Calculations on K2GeBr6 (space group Fm-3m) with an optimally tuned hybrid (PBE-based) yield a tuned short-range Fock exchange fraction α of 37.6 % and a spread of the Wannier function used for tuning of 8.12 Å².

Calculations on Rb2MgHgF6 (space group Fm-3m) with an optimally tuned hybrid (PBE-based) yield a tuned short-range Fock exchange fraction α of 41.3 % and a spread of the Wannier function used for tuning of 0.73 Å².

With an optimally tuned hybrid (PBE-based), we obtain for B2F2O3Sr (space group P21) a tuned short-range Fock exchange fraction α of 36.5 % and a spread of the Wannier function used for tuning of 0.83 Å².

With an optimally tuned hybrid (PBE-based), we obtain for ellisite (AsS3Tl3) a tuned short-range Fock exchange fraction α of 19.2 % and a spread of the Wannier function used for tuning of 5.32 Å².

With an optimally tuned hybrid (PBE-based), we obtain for rubidium hexafluorophosphate (space group P63mc) a tuned short-range Fock exchange fraction α of 54.8 % and a spread of the Wannier function used for tuning of 3.12 Å².

Calculations on NaY(CO3)2 (space group R-3c) with an optimally tuned hybrid (PBE-based) yield a tuned short-range Fock exchange fraction α of 36.3 % and a spread of the Wannier function used for tuning of 1.55 Å².

Calculations on cubic CsPbBr3 (space group Pm-3m) with an optimally tuned hybrid (PBE-based) yield a tuned short-range Fock exchange fraction α of 44.1 % and a spread of the Wannier function used for tuning of 1.89 Å².

With an optimally tuned hybrid (PBE-based), we obtain for SrGeO3 (space group Pm-3m) a tuned short-range Fock exchange fraction α of 26.8 % and a spread of the Wannier function used for tuning of 1.08 Å².

Calculations on the lutetium mercury fluoride Lu2HgF8 (space group Cm) with an optimally tuned hybrid (PBE-based) yield a tuned short-range Fock exchange fraction α of 41.6 % and a spread of the Wannier function used for tuning of 0.60 Å².

Calculations on AsPO4 (space group Pnma) with an optimally tuned hybrid (PBE-based) yield a tuned short-range Fock exchange fraction α of 33.6 % and a spread of the Wannier function used for tuning of 0.97 Å².

Calculations on B2BaBe2O6 (space group Fddd) with an optimally tuned hybrid (PBE-based) yield a tuned short-range Fock exchange fraction α of 35.4 % and a spread of the Wannier function used for tuning of 1.10 Å².

With an optimally tuned hybrid (PBE-based), we obtain for ClCs3O (space group R-3) a tuned short-range Fock exchange fraction α of 19.1 % and a spread of the Wannier function used for tuning of 2.17 Å².

With an optimally tuned hybrid (PBE-based), we obtain for ordered In0.75Ga0.25P (space group P-43m) a tuned short-range Fock exchange fraction α of 21.8 % and a spread of the Wannier function used for tuning of 3.62 Å².

Calculations on F5GeO2P (space group C2) with an optimally tuned hybrid (PBE-based) yield a tuned short-range Fock exchange fraction α of 43.0 % and a spread of the Wannier function used for tuning of 0.54 Å².

With an optimally tuned hybrid (PBE-based), we obtain for BiF2HO (space group P1) a tuned short-range Fock exchange fraction α of 29.1 % and a spread of the Wannier function used for tuning of 1.55 Å².

With an optimally tuned hybrid (PBE-based), we obtain for CsK2Lu3O6 (space group C2/m) a tuned short-range Fock exchange fraction α of 27.2 % and a spread of the Wannier function used for tuning of 1.55 Å².

Calculations on CsCl-type thallium monochloride with an optimally tuned hybrid (PBE-based) yield a tuned short-range Fock exchange fraction α of 35.9 % and a spread of the Wannier function used for tuning of 1.99 Å².

With an optimally tuned hybrid (PBE-based), we obtain for RbCaCl3 (space group R-3c) a tuned short-range Fock exchange fraction α of 50.1 % and a spread of the Wannier function used for tuning of 1.43 Å².

With an optimally tuned hybrid (PBE-based), we obtain for M'-lutetium orthotantalate a tuned short-range Fock exchange fraction α of 25.8 % and a spread of the Wannier function used for tuning of 1.10 Å².

With an optimally tuned hybrid (PBE-based), we obtain for InNSe2Th (space group P21/m) a tuned short-range Fock exchange fraction α of 15.8 % and a spread of the Wannier function used for tuning of 2.44 Å².

Calculations on Cl2O2Sr2Zn (space group I4/mmm) with an optimally tuned hybrid (PBE-based) yield a tuned short-range Fock exchange fraction α of 24.5 % and a spread of the Wannier function used for tuning of 1.28 Å².

With an optimally tuned hybrid (PBE-based), we obtain for the lithium strontium calcium oxide Li2SrCa2O4 (space group R-3m) a tuned short-range Fock exchange fraction α of 28.4 % and a spread of the Wannier function used for tuning of 1.26 Å².

With an optimally tuned hybrid (PBE-based), we obtain for CsCdBr3 (space group P63/mmc) a tuned short-range Fock exchange fraction α of 43.0 % and a spread of the Wannier function used for tuning of 1.99 Å².

With an optimally tuned hybrid (PBE-based), we obtain for Rb2Te (space group P63/mmc) a tuned short-range Fock exchange fraction α of 40.6 % and a spread of the Wannier function used for tuning of 3.20 Å².

Calculations on the potassium barium magnesium fluoride KBaMgF5 (space group P4/nmm) with an optimally tuned hybrid (PBE-based) yield a tuned short-range Fock exchange fraction α of 40.5 % and a spread of the Wannier function used for tuning of 0.96 Å².

Calculations on lithium metaantimonate (space group R-3) with an optimally tuned hybrid (PBE-based) yield a tuned short-range Fock exchange fraction α of 25.6 % and a spread of the Wannier function used for tuning of 0.90 Å².

With an optimally tuned hybrid (PBE-based), we obtain for thoreaulite (O6SnTa2) a tuned short-range Fock exchange fraction α of 41.0 % and a spread of the Wannier function used for tuning of 2.18 Å².

Calculations on the lithium strontium phosphide LiSrP (space group P63/mmc) with an optimally tuned hybrid (PBE-based) yield a tuned short-range Fock exchange fraction α of 26.6 % and a spread of the Wannier function used for tuning of 3.30 Å².

With an optimally tuned hybrid (PBE-based), we obtain for wurtz-kesterite GeLi2Se4Zn a tuned short-range Fock exchange fraction α of 34.2 % and a spread of the Wannier function used for tuning of 2.29 Å².

With an optimally tuned hybrid (PBE-based), we obtain for vacancy-ordered double perovskite cesium hexabromotellurate(IV) a tuned short-range Fock exchange fraction α of 38.5 % and a spread of the Wannier function used for tuning of 8.74 Å².

With an optimally tuned hybrid (PBE-based), we obtain for KCu3Te2 (space group C2/m) a tuned short-range Fock exchange fraction α of 28.9 % and a spread of the Wannier function used for tuning of 3.09 Å².

Calculations on Cs2Si2O3S2 (space group Cmc21) with an optimally tuned hybrid (PBE-based) yield a tuned short-range Fock exchange fraction α of 40.7 % and a spread of the Wannier function used for tuning of 2.57 Å².